Calculated properties

r2SCAN meta-GGA predicts that La₂YCo₂ (C2/c) has a nearest neighbours (Co–Co) of 2.30 Å, a nearest neighbours (La–Co) of 2.42 Å and a nearest neighbours (Y–Co) of 2.75 Å.
r2SCAN meta-GGA predicts that Ba₃Pt₃Sn (Cmcm) has a nearest neighbours (Pt–Pt) of 2.73 Å, a nearest neighbours (Pt–Sn) of 2.76 Å and a nearest neighbours (Ba–Pt) of 3.12 Å.
r2SCAN meta-GGA predicts that La₃Rh₂Cu₄ (C2/m) has a nearest neighbours (Cu–Cu) of 2.41 Å, a nearest neighbours (Rh–Cu) of 2.51 Å and a nearest neighbours (La–Rh) of 3.06 Å.
r2SCAN+rVV10 gives HgPaCl₂ (R3̄m) a nearest neighbours (Pa–Cl) of 2.80 Å and a nearest neighbours (Hg–Hg) of 3.38 Å.